{"compound": "NaSbP2S6", "space_group": "P2_1", "method": "r2SCAN+rVV10", "net magnetic moment μ [μ_B/atom]": 0.0}
{"compound": "RbLa(CN2)2", "space_group": "R-3m", "method": "r2SCAN+rVV10", "net magnetic moment μ [μ_B/atom]": 0.0}
{"compound": "SrErMg2", "space_group": "P4/mmm", "method": "r2SCAN", "remark": "4f moments left out", "net magnetic moment μ [μ_B/atom]": 0.1}
{"compound": "RhThH6", "space_group": "F-43m", "method": "r2SCAN", "net magnetic moment μ [μ_B/atom]": 0.0}